Simulation summary

Calculations on ordered BeSn0.5Ge0.5As2 in I-4, no. 82 (temperature: 300 K) with r2SCAN meta-GGA yield a phonon frequency at which cumulative κ_lat reaches 50% of the total of 52 cm^-1 and a phonon frequency at which cumulative κ_lat reaches 90% of the total of 124 cm^-1.

With r2SCAN meta-GGA, we obtain for NaBa3PaO6 in R-3c, no. 167 (temperature: 300 K) a phonon frequency at which cumulative κ_lat reaches 50% of the total of 40 cm^-1 and a phonon frequency at which cumulative κ_lat reaches 90% of the total of 295 cm^-1.

Calculations on Ag2PdCr2S6 in C2/m, no. 12 (temperature: 300 K) with r2SCAN meta-GGA yield a phonon frequency at which cumulative κ_lat reaches 50% of the total of 88 cm^-1 and a phonon frequency at which cumulative κ_lat reaches 90% of the total of 165 cm^-1.

Calculations on CsAuS3 in C2/c, no. 15 (temperature: 300 K) with r2SCAN+rVV10 yield a phonon frequency at which cumulative κ_lat reaches 50% of the total of 30 cm^-1 and a phonon frequency at which cumulative κ_lat reaches 90% of the total of 103 cm^-1.

Calculations on LaCuSeS in P2_1/c, no. 14 (temperature: 300 K) with r2SCAN meta-GGA yield a phonon frequency at which cumulative κ_lat reaches 50% of the total of 37 cm^-1 and a phonon frequency at which cumulative κ_lat reaches 90% of the total of 126 cm^-1.

With r2SCAN+rVV10, we obtain for TaNSe in R-3m, no. 166 (temperature: 600 K) a phonon frequency at which cumulative κ_lat reaches 50% of the total of 72 cm^-1 and a phonon frequency at which cumulative κ_lat reaches 90% of the total of 157 cm^-1.

With r2SCAN meta-GGA, we obtain for Gd4Si3S12 in R3c, no. 161 (temperature: 300 K) a phonon frequency at which cumulative κ_lat reaches 50% of the total of 38 cm^-1 and a phonon frequency at which cumulative κ_lat reaches 90% of the total of 118 cm^-1.

Calculations on AuP in Imma, no. 74 (temperature: 600 K) with r2SCAN meta-GGA yield a phonon frequency at which cumulative κ_lat reaches 50% of the total of 41 cm^-1 and a phonon frequency at which cumulative κ_lat reaches 90% of the total of 196 cm^-1.

With r2SCAN meta-GGA, we obtain for AgAuTeS3 in P21/m (at 300 K) a phonon frequency at which cumulative κ_lat reaches 50% of the total of 26 cm^-1 and a phonon frequency at which cumulative κ_lat reaches 90% of the total of 77 cm^-1.

With r2SCAN meta-GGA, we obtain for Cd2OS in I-42d (at 300 K) a phonon frequency at which cumulative κ_lat reaches 50% of the total of 38 cm^-1 and a phonon frequency at which cumulative κ_lat reaches 90% of the total of 102 cm^-1.

With r2SCAN+U, we obtain for CoSc2TiO6 in R3, no. 146 (temperature: 600 K) a phonon frequency at which cumulative κ_lat reaches 50% of the total of 79 cm^-1 and a phonon frequency at which cumulative κ_lat reaches 90% of the total of 205 cm^-1.

With r2SCAN meta-GGA, we obtain for monoclinic Bi4Ti3O12 (temperature: 300 K) a phonon frequency at which cumulative κ_lat reaches 50% of the total of 52 cm^-1 and a phonon frequency at which cumulative κ_lat reaches 90% of the total of 423 cm^-1.

Calculations on Ca3NbN3 in Cmcm, no. 63 (temperature: 300 K) with r2SCAN meta-GGA yield a phonon frequency at which cumulative κ_lat reaches 50% of the total of 70 cm^-1 and a phonon frequency at which cumulative κ_lat reaches 90% of the total of 204 cm^-1.

Calculations on Sr3Te2Se in Immm, no. 71 (temperature: 300 K) with r2SCAN+rVV10 yield a phonon frequency at which cumulative κ_lat reaches 50% of the total of 53 cm^-1 and a phonon frequency at which cumulative κ_lat reaches 90% of the total of 99 cm^-1.

Calculations on Ca2CrSbO6 in P2_1/c, no. 14 (temperature: 300 K) with r2SCAN+U yield a phonon frequency at which cumulative κ_lat reaches 50% of the total of 87 cm^-1 and a phonon frequency at which cumulative κ_lat reaches 90% of the total of 216 cm^-1.

Calculations on ordered Mg0.25Hg0.5Cd0.25Te in I-42m, no. 121 (temperature: 300 K) with r2SCAN+rVV10 yield a phonon frequency at which cumulative κ_lat reaches 50% of the total of 19 cm^-1 and a phonon frequency at which cumulative κ_lat reaches 90% of the total of 64 cm^-1.

With r2SCAN+U, we obtain for Fe(SeO4)F in C2/c (at 600 K) a phonon frequency at which cumulative κ_lat reaches 50% of the total of 67 cm^-1 and a phonon frequency at which cumulative κ_lat reaches 90% of the total of 319 cm^-1.

With r2SCAN meta-GGA, we obtain for L12 Pd3Sn (temperature: 300 K) a phonon frequency at which cumulative κ_lat reaches 50% of the total of 75 cm^-1 and a phonon frequency at which cumulative κ_lat reaches 90% of the total of 140 cm^-1.

Calculations on BaMnSe2 in P21/c (at 300 K) with r2SCAN+rVV10 yield a phonon frequency at which cumulative κ_lat reaches 50% of the total of 31 cm^-1 and a phonon frequency at which cumulative κ_lat reaches 90% of the total of 94 cm^-1.

Calculations on PdAu2F8 in P2_1/c, no. 14 (temperature: 300 K) with r2SCAN meta-GGA yield a phonon frequency at which cumulative κ_lat reaches 50% of the total of 35 cm^-1 and a phonon frequency at which cumulative κ_lat reaches 90% of the total of 107 cm^-1.

With r2SCAN meta-GGA, we obtain for ordered Mg0.5Zn0.5S in I-42d, no. 122 (temperature: 300 K) a phonon frequency at which cumulative κ_lat reaches 50% of the total of 44 cm^-1 and a phonon frequency at which cumulative κ_lat reaches 90% of the total of 121 cm^-1.

With r2SCAN+U, we obtain for Ca2V3O8 in C2/m (at 600 K) a phonon frequency at which cumulative κ_lat reaches 50% of the total of 74 cm^-1 and a phonon frequency at which cumulative κ_lat reaches 90% of the total of 234 cm^-1.

With r2SCAN meta-GGA, we obtain for NaCl-type TbN (temperature: 300 K) a phonon frequency at which cumulative κ_lat reaches 50% of the total of 114 cm^-1 and a phonon frequency at which cumulative κ_lat reaches 90% of the total of 324 cm^-1.

With r2SCAN meta-GGA, we obtain for CaPdPt2O6 in Cmmm, no. 65 (temperature: 600 K) a phonon frequency at which cumulative κ_lat reaches 50% of the total of 76 cm^-1 and a phonon frequency at which cumulative κ_lat reaches 90% of the total of 187 cm^-1.

Calculations on Y3Au3Bi4 in I-43d, no. 220 (temperature: 600 K) with r2SCAN+rVV10 yield a phonon frequency at which cumulative κ_lat reaches 50% of the total of 23 cm^-1 and a phonon frequency at which cumulative κ_lat reaches 90% of the total of 51 cm^-1.

Calculations on Na2ZnCl4 in Pnma (at 300 K) with r2SCAN meta-GGA yield a phonon frequency at which cumulative κ_lat reaches 50% of the total of 32 cm^-1 and a phonon frequency at which cumulative κ_lat reaches 90% of the total of 86 cm^-1.

Calculations on ScWN3 in P21/m (at 300 K) with r2SCAN meta-GGA yield a phonon frequency at which cumulative κ_lat reaches 50% of the total of 61 cm^-1 and a phonon frequency at which cumulative κ_lat reaches 90% of the total of 170 cm^-1.

Calculations on CuMgCoO4 in Imma (at 600 K) with r2SCAN+U yield a phonon frequency at which cumulative κ_lat reaches 50% of the total of 89 cm^-1 and a phonon frequency at which cumulative κ_lat reaches 90% of the total of 228 cm^-1.

Calculations on RbDy2Cl7 in Pnma, no. 62 (temperature: 300 K) with r2SCAN+rVV10 yield a phonon frequency at which cumulative κ_lat reaches 50% of the total of 29 cm^-1 and a phonon frequency at which cumulative κ_lat reaches 90% of the total of 129 cm^-1.

With r2SCAN+rVV10, we obtain for ordered Bi2Te1.5Se1.5 in R3m, no. 160 (temperature: 300 K) a phonon frequency at which cumulative κ_lat reaches 50% of the total of 26 cm^-1 and a phonon frequency at which cumulative κ_lat reaches 90% of the total of 76 cm^-1.

With r2SCAN meta-GGA, we obtain for CuZnW2O8 in P1, no. 1 (temperature: 300 K) a phonon frequency at which cumulative κ_lat reaches 50% of the total of 58 cm^-1 and a phonon frequency at which cumulative κ_lat reaches 90% of the total of 271 cm^-1.

With r2SCAN meta-GGA, we obtain for Li4SrP2 in R-3m, no. 166 (temperature: 600 K) a phonon frequency at which cumulative κ_lat reaches 50% of the total of 61 cm^-1 and a phonon frequency at which cumulative κ_lat reaches 90% of the total of 218 cm^-1.